Simulation summary

C$_{26}$H$_{20}$B$_{2}$F$_{8}$N$_{8}$Pd (P$\bar{1}$); r2SCAN+rVV10; formation energy: -0.46 eV/atom